At the DFT (r2SCAN) level, V$_{12}$PbAs$_3$ (Fm$\bar{3}$) (constrained to the V$_{12}$GeAs$_3$ lattice) shows a mean distance to the nearest neighbour of 2.383 Å and a mean distance from the Pb site to its 12 nearest neighbours of 2.717 Å.